Sr2HfS4 in No. 55 by r2SCANh → calculated band gap 2.46 eV
Sr8Cr7O28(SeO4) in No. 1, (111) face, non-spin-polarized by r²SCAN → surface energy 0.37 J/m2
La3N2 in No. 164 by r2SCAN+D4 → formation energy -1.29 eV/atom
chalcopyrite copper gallium disulfide in No. 122 by r2SCAN+rVV10 → elongation of the equilibrium shape 1.18, flatness of the equilibrium shape 1, share of the equilibrium shape on its main form of face 42 %, mean surface energy of the equilibrium shape 0.74 J/m², formation energy of a 5 nm particle -0.602 eV per atom, sphericity of the equilibrium shape 0.93
Ca2Cu3 in No. 64 by r²SCAN → bulk modulus 57 GPa
Sr3Hg3Bi4 in No. 220 by r2SCAN+rVV10 → density 9.10 g/cm³, energy above competing phases -7 meV/atom, cohesive energy 2.46 eV/atom
zinc-blende GaP in F-43m by the study of doping limits (r2SCAN, against HSE06's band edges) → n-type doping limit below the conduction-band bottom -0.14 eV, p-type doping limit above the valence-band top -0.82 eV
CuAuIn2Te2Se2 in No. 5 by r2SCAN+rVV10 → formation energy -0.34 eV/atom
Ga24GeSi5O48 in No. 10 by r2SCANh → volume 10.4 Å³/atom
BaPt2Al in No. 59, (001) face by RPBE → adsorption energy of H by RPBE -0.11 eV, adsorption energy of CO by RPBE -0.94 eV, adsorption energy of H less that of CO by RPBE 0.83 eV
Nd5Ir2 in No. 15, (11-1) face by r²SCAN → work function 2.78 eV
ThCu4Al8 in No. 139 by r²SCAN → calculated band gap 0.00 eV
CoNi47Ge16 in No. 139 by r²SCAN → bulk modulus 214 GPa
Ga7AlMo8O32 in No. 42 by r2SCAN+U → density 5.89 g/cm³, energy above competing phases 23 meV/atom
Sc24NiZn12N12 in No. 38, non-spin-polarized by r²SCAN → volume 14.9 Å³/atom
BaCo3(P2O7)2 in P21/c by r2SCAN+U → density 4.13 g/cm³, energy above competing phases -7 meV/atom
ErFe3Ge2 in No. 191 by r²SCAN (remark: 4f moments left out) → largest atomic moment 2.48 μB, magnetisation 0.00 T, size of the spin polarisation at Fermi level 0.00 %, lead of parallel spins over the best other order -73 meV per magnetic atom
Ag3SbSe2S2 in C2 by r2SCAN+rVV10 → magnetic moment 0.00 μB/atom
CdAlSbTe in Pmn21 by an optimally tuned hybrid (PBE-based, with a spin-orbit correction) → calculated excess of the least direct gap over the band gap, by the optimally tuned hybrid 0.00 eV
Y2Ti2O5S2 in I4/mmm, (001) surface by HSE06, as a correction to r2SCAN+rVV10 → ionisation energy by HSE06 6.89 eV, electron affinity by HSE06 at the most stable face 4.92 eV
Laves phase CsBi2 in No. 227, (210) face by r2SCAN+rVV10 → work function 2.97 eV
BaZnS2 in Pnma, (210) surface by r²SCAN → surface energy 0.56 J/m2
Ga4SnS7 in No. 7 by r²SCAN → density 3.66 g/cm³, energy above competing phases -12 meV/atom, cohesive energy 3.70 eV/atom [lab value: density 3.757 g/cm³ (monoclinic, calculated from X-ray cell)]
Mo12(CN)N8 in No. 44, non-spin-polarized by r²SCAN → calculated band gap 0.00 eV
Ta6Nb in No. 148 by r²SCAN → formation energy 0.00 eV/atom
YPd6Hg5 in Cmmm by r²SCAN → bulk modulus 123 GPa
Y3VO6 in No. 148 by r2SCAN+U (remark: the magnetic order is undecided) → magnetic moment 0.20 μB/atom
Sr3Si2As4 in C2/c by r²SCAN → magnetic moment 0.00 μB/atom
ZnMnO3 in No. 148 by r²SCAN → volume 9.7 Å³/atom
Mg4Cu in No. 12 by r²SCAN → formation energy 0.00 eV/atom
InGaAsP in No. 25 by HSE → calculated band gap 1.15 eV
HgZnSn2As4 in No. 82, face: (0 0 1) by a learned potential, on slabs that it relaxed and DFT didn't → mean surface energy of the equilibrium shape, from slabs that a learned potential relaxed and DFT didn't 0.74 J/m², share of the equilibrium shape on its main form of face, from slabs that a learned potential relaxed and DFT didn't 24 %, flatness of the equilibrium shape, from slabs that a learned potential relaxed and DFT didn't 1, elongation of the equilibrium shape, from slabs that a learned potential relaxed and DFT didn't 1.08, sphericity of the equilibrium shape, from slabs that a learned potential relaxed and DFT didn't 0.98, share of the equilibrium shape on {001}, from slabs that a learned potential relaxed and DFT didn't 0.80 %